Simulation summary

Compound	Symmetry	System	Functional	Remark	Result
a shorted capacitor of polar (Pca21) Hf0.5Zr0.5O2 (001) between Ti-ended TiN(111) electrodes	-	8 cation planes thick, ordered alloy, rock-salt TiN strained to fit the film, abrupt single-domain model, polarization counted from cubic fluorite, with 1/2 O removed and 1/2 F added for each outermost cation at its top interface, polarized toward the top interface	RPBE on r²SCAN+rVV10 geometries	not checked against measurements; the reference film became distorted at an interface	change in conduction band offset at the top electrode relative to the stoichiometric interface 0.37 eV
unsupported 6-cation-layer (100) slab cleaved from ferroelectric o-ZrO<sub>2</sub> (Pca21)	-	polar axis c, 1×2 cell, bare, doped with 1 Al for Zr and 1 interstitial H per 51 Å² cell, dopants in the middle layers	r²SCAN+rVV10	not checked against measurements; the doped film is only metastable	layer-resolved mean bond-vector change on doping, cation layer 1 from either surface, face-averaged 0.07 Å; layer-resolved mean bond-vector change on doping, cation layer 2 from either surface, face-averaged 0.13 Å; layer-resolved mean bond-vector change on doping, cation layer 3 from either surface, face-averaged 0.17 Å
clean (100) surface of germanium with p(2×2) ordering of buckled dimers	-	surface Ge atom (bonded to 4 Ge, and to Ti of the adsorbate; 1.7 Å below the adsorbate-free surface's top heavy atom) beside the adsorbed product of the step TiCl4 → TiCl3* + Cl*, surface concentration Γ = 0.78 nm⁻²	r²SCAN on r²SCAN+rVV10 geometries	the product may have lower forms	Bader charge on Ge in the ground state -0.24 e; final-state partial charge on Ge from Bader analysis, including the charge of the core hole -0.53 e
β-Ga<sub>2</sub>O<sub>3</sub>(010) without adsorbates	-	reaction NH3 → NH2* + H* (dissociative adsorption), cell cross-section 1.37 nm² parallel to the surface	transition-state theory on r²SCAN+rVV10	this method missed its lab check on barriers	base-10 logarithm of the rate constant (s⁻¹) at 100 °C, with the adsorbed state as the initial state 3.3; base-10 logarithm of the rate constant (s⁻¹) at 200 °C, with the adsorbed state as the initial state 5.2; base-10 logarithm of the rate constant (s⁻¹) at 300 °C, with the adsorbed state as the initial state 6.5; base-10 logarithm of the rate constant (s⁻¹) at 400 °C, with the adsorbed state as the initial state 7.4
AlIn<sub>3</sub>As<sub>4</sub>	#215	platinum in an interstitial position, ordered alloy, under the most favorable growth conditions for the defect, Δμ_Pt = -1.24 eV relative to the elemental phase	r²SCAN+rVV10 with HSE06 band edges	a lower state may be missing; the defect may not keep this charge in a larger cell; not checked against measurements	defect formation energy of the +3 charge state for E<sub>F</sub> at the valence band edge 3.11 eV
gaseous SiF3(StBu)	-	name: (tert-butanethiolato)trifluorosilane	binary-encounter-Bethe (BEB) theory on G0W0 levels//ωB97X-D3(BJ)	this method missed its lab check	maximum total electron-impact ionization cross section 20.0 Å²
aqueous-phase reaction of [Hg(C<sub>2</sub>H<sub>3</sub>O<sub>2</sub>)(H<sub>2</sub>O)<sub>3</sub>]⁺ with C<sub>2</sub>H<sub>3</sub>O<sub>2</sub>⁻ giving [Hg(C<sub>2</sub>H<sub>3</sub>O<sub>2</sub>)<sub>2</sub>(H<sub>2</sub>O)<sub>2</sub>] + H<sub>2</sub>O	-	ligand, in any protonation state: acetate	LC-ωPBE-D3(BJ)/SMD//B3LYP-D4 with no outer waters	the same calculation in ωB97M-V/SMD missed its lab check; the method's mean absolute error on like measurements is 10.4 log units	common logarithm of the equilibrium binding constant at 25 °C 11.0
amorphous 1:4:1 indium-gallium-zinc oxide	-	O atom (bonded to 2 Ga and 1 Zn at 1.82 to 2.06 Å), defect-free quenched configuration #8	DFT-r2SCAN	such values missed their lab check; a learned potential made the glass	¹⁷O C_Q 6.03 MHz; quadrupolar asymmetry parameter η<sub>Q</sub> 0.30
the reaction SiCl3N(CH3)2* → SiCl2N(CH3)2* + Cl* on Si-terminated Mo5Si3(110)	-	-	harmonic transition-state theory on rev-vdW-DF2	this method missed its lab check on barriers; the saddle is mainly another motion than the bond's breaking	log10 k<sub>fwd</sub> (s⁻¹) at 200 °C 7.0; log10 k<sub>fwd</sub> (s⁻¹) at 300 °C 7.8; log10 k<sub>fwd</sub> (s⁻¹) at 400 °C 8.4; common logarithm of the rate constant of the back reaction in s⁻¹ per site, at 300 °C and unit coverages -4.7; log10 of the reactive sticking coefficient at 300 °C -5.0
amorphous Ga-Zn oxide (Ga:Zn = 1:5)	-	Ga atom (bonded to 4 O; 3.45 Å from the defect) at interstitial H (charge -1; as a hydroxyl; nearest metals Zn at 2.3 Å, Zn at 2.5 Å, Zn at 2.8 Å, Zn at 3.0 Å and Zn at 3.4 Å)	LAK on r²SCAN geometries	such values missed their lab check; a learned potential made the glass; metals trap two of the electrons, and in HSE06 such forms are almost never as stable as charge +1; includes a lasting rearrangement of the glass; the sign means little, as η is near 1	nuclear quadrupole coupling constant C_Q of ⁷¹Ga -11.2 MHz
thermal ALD of RhSi on Si-terminated MnP-type RhSi(011) (axes b < a < c) from [RhCl(PF3)2]2, then SiH4, then H2	-	doses: 10 Pa for 2 s then 100 Pa for 10 s then 100 Pa for 10 s, with 5 s purges	a mean-field microkinetic model on optB88-vdW//rev-vdW-DF2 (worse than guessing on published processes)	this model missed its lab check; growth from the precursor alone may be false; some by-products' volatility is assumed; saturation is unsure, as dense layers rebuild the surface; self-limited growth, with solid SiP favoured; not yet steady	net Rh deposition per ALD cycle at 300 °C 2.0 atoms/nm²; net Si deposition per ALD cycle at 300 °C 2.7 atoms/nm²
amorphous 2:1:3 indium-gallium-zinc oxide	-	O atom (bonded to 1 In, 1 Ga and 1 Zn; 3.03 Å from the defect) at an O vacancy (charge +2; the missing O was bonded to 1 In, 1 Ga and 2 Zn; nearest metals Zn at 2.2 Å, Ga at 2.3 Å, Zn at 2.4 Å, In at 2.6 Å and Zn at 3.4 Å)	HSE06 on r²SCAN geometries	such values missed their lab check; a learned potential made the glass	¹⁷O C_Q 5.09 MHz
bare a-Al<sub>2</sub>O<sub>3</sub>	-	one impact of a neutral 15 eV Ar atom, polar angle 0°, aim offset 0.1 Å from the middle of the largest open gap between the top atoms, incoming line 0.60 Å from O (1.6 Å below top) and 1.78 Å from Al (1.7 Å below top), 0 K substrate	DFT-r2SCAN	not checked against measurements; one trajectory, not a mean; a learned potential made the glass; too near zero to tell its sign	net energy change of the relaxed slab plus any departed species at rest, relative to the pristine slab and the free projectile 0.01 eV
non-crystalline In-Zn oxide of metal composition In:Zn = 1:2	-	O atom (bonded to 2 In and 2 Zn; 3.02 Å from the defect) at an O vacancy (charge +2; the missing O was bonded to 1 In and 3 Zn; nearest metals Zn at 2.5 Å, In at 2.8 Å, Zn at 2.9 Å, Zn at 3.0 Å and Zn at 3.1 Å)	DFT-r2SCAN	such values missed their lab check; a learned potential made the glass	¹⁷O C_Q 2.45 MHz; quadrupolar asymmetry parameter η<sub>Q</sub> 0.67
amorphous In-Ga-Zn oxide (In:Ga:Zn = 10:1:1)	-	O atom (of those within 4 Å) whose 1s level changes most at an O vacancy (charge +2)	HSE06 on r²SCAN geometries	such values missed their lab check; a learned potential made the glass; some sites aren't minima in HSE06; some sites include a lasting rearrangement of the glass	absolute value of C_Q(¹⁷O), averaged over 33 sites 3.46 MHz; lower end of the range of ¹⁷O C_Q magnitudes across 33 sites 0.65 MHz; ¹⁷O C_Q magnitude (max of 33 sites) 6.62 MHz; site-to-site variation in the absolute ¹⁷O quadrupole coupling constant C_Q (1σ, 33 sites) 1.48 MHz; mean ¹⁷O abs(C_Q), 3 sites bonded to 2 In, 1 Ga and 1 Zn 3.27 MHz; mean abs(C_Q) of ¹⁷O over 6 sites coordinated by 3 In 4.70 MHz
O-deficient orthorhombic Pca2_1 Hf<sub>0.5</sub>Zr<sub>0.5</sub>O<sub>2</sub> with uncompensated vacancies on 1.56% of the O sites	-	(001) film, +2% biaxial strain, one Hf<sub>16</sub>Zr<sub>16</sub>O<sub>63</sub> SQS, lowest-barrier unconstrained switching path found, 32 f.u.	DFT (LDA)	not checked against measurements; the path passes a structure below both polar states; the saddle is unconfirmed; a path that begins at a vacancy wasn't tried	switching barrier E<sub>b</sub> 26.8 meV per formula unit
ZrSiO<sub>4</sub>	#141	defect pair of a vacancy on the oxygen sublattice and a substitutional lanthanum impurity at the zirconium site, charge 0, spin 1/2, about Cs symmetry, nucleus: Zr with 8 O at 2.10 to 2.28 Å, 3.64 Å from the atom with the most spin	DFT-HSE06	this charge is never the stable one; the isotropic part is numerically unsure by about 3 MHz; the isotropic part lacks core polarization	isotropic ⁹¹Zr HFCC -15.9 MHz
cristobalite-like GeSe2	I-42d	Sn on Se's site	r²SCAN+rVV10 with HSE06 band edges	such peaks were too low in GaN	emission peak energy for radiative hole capture in charge state -2 1.30 eV
unsupported 6-cation-layer (010) slab cleaved from ferroelectric o-Hf<sub>0.5</sub>Zr<sub>0.5</sub>O<sub>2</sub> (Pca21)	-	polar axis c, Hf and Zr in alternate planes, 2×1 cell, bare, doped with 2 N for O and 1 O vacancy per 53 Å² cell, dopants in the outermost cation layer	PBEsol on r²SCAN+rVV10 geometries	not checked against measurements	E<sub>sol</sub> (NH<sub>3</sub> in, H<sub>2</sub>O out) 2.392 eV per N; change in vacuum-level discontinuity on dopant incorporation (surface near the dopants minus remote surface) -0.60 eV
gas–solid reaction Ir(CH<sub>2</sub>CHCH<sub>2</sub>)(CO)<sub>3</sub>(g) + 3 O<sub>2</sub>(g) → Ir(s) + 3 CO<sub>2</sub>(g) + 3 CO(g) + 5/2 H<sub>2</sub>(g), written per Ir(CH<sub>2</sub>CHCH<sub>2</sub>)(CO)<sub>3</sub> molecule	-	-	ωB97M(2) with measured sublimation enthalpies	the same calculation in ωB97M-V missed its lab check	reaction enthalpy ΔH at T = 298 K -10.80 eV
TiRu	#221	substitutional iron impurity at the ruthenium site, chemical potentials bounded by the elemental phases or spontaneous vacancy formation, competing compounds not considered	DFT-r2SCAN	not checked against measurements	Fe impurity formation energy in the Ru-rich limit, referenced to bulk Fe 1.36 eV; Fe impurity formation energy in the Ti-rich limit, referenced to bulk Fe -0.34 eV
gas-phase dissociation NiH(dmamp) → Ni(dmamp) + H	-	dmamp: 1-dimethylamino-2-methyl-2-propoxo	ωB97M-V//ωB97X-D3(BJ)	not checked against measurements	BDE at 0 K 2.82 eV
H at an interstitial site in amorphous In-Zn oxide (In:Zn = 1:3 at. ratio)	-	averaged over sites	HSE06 + transition-state theory with r²SCAN prefactors	a learned potential made the glass; not checked against measurements; in r2SCAN it would probably ionise first at some sites; a larger cell would probably lower r2SCAN's barrier at some sites	log10 k<sub>hop</sub>(100 °C) in s⁻¹, minimum-E<sub>a</sub> H migration between metal cations, defect charge -1 4.1
bare InP(110)	-	Cl atom (bonded to Mo; Cl-Mo 2.28 Å) of intact adsorbed MoO2Cl2, coverage 0.68 per nm²	HSE06 ΔSCF on r²SCAN+rVV10 geometries	its lab check passed, but had no case like this; less sure, as electrons probably drifted into a level that the hole pulls down	Cl 2p3/2 core-level binding energy (CLBE, from the surface's pre-adsorption vacuum level, aligned to one measured peak) 203.65 eV
α-cristobalite SiO<sub>2</sub>(101) with 4.9 Q³ silanols/nm²	-	N atom (in a molecule with no bond to the surface; bonded to 2 H and C; accepting an H bond from O, donating an H bond to O) of intact adsorbed tBuNH2, surface concentration Γ = 0.61 nm⁻²	r²SCAN ΔSCF on r²SCAN+rVV10 geometries	not checked against measurements	core-level N 1s binding-energy shift (relative to N bonded to 2 H and C in gaseous tBuNH2) 0.48 eV; initial-state part of the N 1s shift (relative to N bonded to 2 H and C in gaseous tBuNH2) 1.43 eV; final-state (screening) part of the N 1s shift (relative to N bonded to 2 H and C in gaseous tBuNH2) -0.95 eV
protonolysis reaction Sn(CH<sub>3</sub>)<sub>4</sub>(g) + CH<sub>3</sub>OH(g) → Sn(CH<sub>3</sub>O)(CH<sub>3</sub>)<sub>3</sub>(g) + CH<sub>4</sub>(g)	-	-	transition-state theory with Eckart tunneling on CCSD(T)//ωB97X-D3(BJ)	the same calculation in ωB97M-V missed its lab check on rates; its basis overbinds saddles with such heavy atoms, so the barrier is probably too low	base-10 logarithm of the limiting high-pressure rate constant k<sub>∞</sub> in cm³ molecule⁻¹ s⁻¹ at 100 °C -32.3; base-10 logarithm of the limiting high-pressure rate constant k<sub>∞</sub> in cm³ molecule⁻¹ s⁻¹ at 200 °C -28.4; base-10 logarithm of the limiting high-pressure rate constant k<sub>∞</sub> in cm³ molecule⁻¹ s⁻¹ at 300 °C -25.8; base-10 logarithm of the limiting high-pressure rate constant k<sub>∞</sub> in cm³ molecule⁻¹ s⁻¹ at 400 °C -23.9
gaseous Cu(acac)(PMe3)	-	name: (acetylacetonato)(trimethylphosphine)copper	ωB97X-D3(BJ)	-	E<sub>ZPE</sub> 6.213 eV
wurtzite GaN	#186	defect pair of the gallium self-interstitial and a substitutional cadmium impurity at the gallium site, charge +1, spin 1/2, about Cs symmetry, nucleus: N with 3 Ga at 1.90 to 1.92 Å and 1 Cd at 2.21 Å, 2.73 Å from the atom with the most spin, mean of 2 alike	DFT-HSE06	this charge is never the stable one	atomic p spin population ρ<sub>p</sub> (PAW sphere) 0.069 electrons
gallium vacancy in the vicinity of the interface between a pseudomorphic Al<sub>0.25</sub>Ga<sub>0.75</sub>N layer and GaN(0001)	-	6.1 Å into the Al<sub>0.25</sub>Ga<sub>0.75</sub>N from interface 2, the N-face (000-1) of GaN against Al<sub>0.25</sub>Ga<sub>0.75</sub>N, site bonded to 4 N	HISS	one site in one model; a metastable level in HSE06; a broken-symmetry spin state; the same calculation in HSE06 missed its lab check	+1/0 CTL relative to the GaN VBM 1.33 eV
Al diffusion along the coincidence interface of Ru(0001) with Ta-terminated WC-type TaN(0001)	-	coincidence-site match of 16:13 surface cells, θ = 13.9°, TaN strain 2.2%, 2.2%	DFT-PBEsol	the same calculation in r2SCAN missed its lab check; an idealized interface	Arrhenius activation energy for diffusion along [2-1-10], including any point-defect formation term 3.93 eV; Arrhenius activation energy for diffusion along [01-10], including any point-defect formation term 3.93 eV; activation energy difference relative to bulk diffusion, along the easiest direction -1.11 eV; lowest grain-boundary diffusion activation energy relative to bulk, including the segregation energy -1.42 eV
hydroxylated monoclinic ZrO<sub>2</sub>(-111) slab carrying 2.3 terminal OH groups, 2.3 bridging OH groups and 2.3 H<sub>2</sub>O molecules per square nanometer of surface	-	C atom (in C2H5Zn; bonded to 2 H, C and Zn) of the adsorbed product of the step O-H* + ZnEt2 → O-ZnEt* + C2H6, surface concentration Γ = 0.75 nm⁻²	r²SCAN on r²SCAN+rVV10 geometries	the product may have lower forms	Bader charge on C in the ground state -0.27 e; final-state partial charge on C from Bader analysis, including the charge of the core hole -1.12 e; adsorbate Bader electron gain in the core-hole state (overstates charge transfer) 0.19
m-HfO<sub>2</sub>	-	defect pair of a substitutional zirconium impurity at the hafnium site and a substitutional zirconium impurity at the hafnium site, charge -1, spin 1/2, about C1 symmetry, nucleus: Zr with 7 O at 2.10 to 2.27 Å, part of the defect, 3.29 Å from the atom with the most spin	r²SCAN on HSE06 geometries	hardly checked against measurements for such a metal; much of the isotropic part may be the PAW potential's error; the isotropic part is numerically unsure by about 3 MHz; the orbital term is left out, and may be large; the isotropic part lacks core polarization; in a test radical the isotropic part was over 25% off the all-electron value	isotropic ⁹¹Zr HFCC 39.8 MHz